Formula, Space group, System, Theory, Remark, Substitution energy E_sub [eV]
Yb4As3, I-43d, "Lu substituting for Yb, 1 in 16", GGA-PBEsol, -, -0.9
NbIr, Pmma, "Ga substituting for Ir (site 1 of 2), 1 in 12", r²SCAN, -, 0.5
In3Ga5Se6S2, Pm, "Si dopant on a Ga site (SiGa) (site 4 of 5), sublattice concentration 1/10", PET-OMat-S+D3(BJ) (machine-learned potential), -, 1.2
alpha-AgGaO2, R-3m, "Sc substituting for Ga, 1 in 7", GGA-PBEsol, -, -3.7
BaAuZn2Si, I4mm, "Cd dopant on a Zn site (CdZn), sublattice concentration 1/10", r²SCAN, -, 0.1
C15 TaCo2, Fd-3m, "Cr dopant on a Ta site (CrTa), sublattice concentration 1/8", HSE, "doubtful: the run may have ended in a false, metastable or unconverged electronic or spin state", -0.7
MgAgAs-type TiPtGe, -, "Re dopant on a Ge site (ReGe), sublattice concentration 1/8", GGA-PBEsol, -, 4.9
NbCrN, P4/nmm, "In dopant on a Cr site (InCr), sublattice concentration 1/8", HSE, -, 2.0
Mg2Y3Au2AgIn, Cm, "Pt dopant on an Au site (PtAu), sublattice concentration 1/6", HSE, -, -0.9
YCu2Zn3, P6/mmm, "Cd dopant on a Cu site (CdCu), sublattice concentration 1/12", r²SCAN, -, 0.5
In6P2As3Sb, P-4m2, "Te substituting for Sb, 1 in 4", r²SCAN, -, 0.1
Mg3CdS4, P-43m, "Ga dopant on a Cd site (GaCd), sublattice concentration 1/8", HSE, doubtful: it includes the strain energy of another functional's geometry, 1.4